{"compound": "gaseous RhHF2⁺", "system": "cation of: difluorohydridorhodium", "method": "ωB97M-V//ωB97X-D3(BJ)", "multiplicity of the most stable spin state": 4}
{"compound": "Ru1 Ti1", "space_group": "Pm3̄m", "system": "migration of the H interstitial, quantum tunnelling not included", "method": "r²SCAN + harmonic transition-state theory", "remark": "not checked against measurements", "diffusion isotope effect D_D/D_H (T = 100 °C)": 0.77, "diffusion isotope effect D_D/D_H (T = 400 °C)": 0.73, "diffusion isotope effect D_D/D_H (T = 800 °C)": 0.72}
{"compound": "MgCu2-type SrAl2", "space_group": "Fd-3m", "system": "r2SCAN structure", "method": "r²SCAN + SOC", "ballistic conductance per unit area across the (001) plane [×10¹⁵ S/m²]": 0.583, "ballistic conductance per unit area across the (110) plane [×10¹⁵ S/m²]": 0.559, "ballistic conductance per unit area across the (111) plane [×10¹⁵ S/m²]": 0.543}
{"compound": "Cu adatom on free-standing 1T-phase PtSe₂ monolayer with a single Pt monovacancy", "method": "rev-vdW-DF2 on r²SCAN+rVV10 geometries", "remark": "the same calculation in r2SCAN+rVV10 missed its lab check; a much deeper state that heals the lattice may be missing; a lower state that displaces an atom of the sheet isn't counted", "binding energy at the global-minimum site with respect to the free atom, positive if bound [eV]": 3.01, "ΔE_min (ref. adatom on pristine sheet) [eV]": -1.28}
{"compound": "non-crystalline In–Ga–Zn oxide with [In]:[Ga]:[Zn] = 1:3:2", "system": "O atom (bonded to 2 Ga and 2 Zn; 3.20 Å from the defect) at an O vacancy (charge +2; the missing O was bonded to 1 In, 1 Ga and 1 Zn; nearest metals Zn at 2.4 Å, In at 2.5 Å, Ga at 2.8 Å, Zn at 3.1 Å and Zn at 3.3 Å)", "method": "r2SCAN meta-GGA", "remark": "such values missed their lab check; a learned potential made the glass", "C_Q(¹⁷O) [MHz]": 2.07, "asymmetry parameter of the nuclear quadrupole interaction": 0.54}
{"compound": "cyclo[CH(CH₂CH₃)CH₂CH₂CH₂CH₂CH₂]* → cyclo[C(CH₂CH₃)CH₂CH₂CH₂CH₂CH₂]* + H* on Ru(101̄1)", "method": "rev-vdW-DF2", "remark": "this method missed its lab check", "E_a from the adsorbed reactant [eV]": 0.86, "transition-state energy referenced to the vapor-phase reactant [eV]": -0.12}
{"compound": "Al3 Sc1", "space_group": "Pm3̄m", "system": "freestanding (111) thin film (t = 0.71 nm), 3-monolayer film, J ∥ [101̄], 300 K", "method": "RPBE on rescaled r²SCAN geometries", "remark": "not checked against measurements", "width-normalised Sharvin conductance G_Sh/W [G₀/nm]": 3.24, "area-normalized ballistic conductance [×10¹⁵ S/m²]": 0.350, "ballistic conductance per unit area relative to bulk": 0.623, "conductivity relative to bulk at the same constant relaxation time": 0.293}
{"compound": "gas-phase protolysis Cu(Me-amd) + N2H4 → Cu(NH2NH) + HMe-amd", "system": "HMe-amd: N,N'-dimethylacetamidine, Me-amd: N,N'-dimethylacetamidinate", "method": "ωB97M-V//ωB97X-D3(BJ)", "κ_Eckart (highest TS, 100 °C)": 1, "κ_Eckart (highest TS, 200 °C)": 1, "κ_Eckart (highest TS, 300 °C)": 1, "κ_Eckart (highest TS, 400 °C)": 1}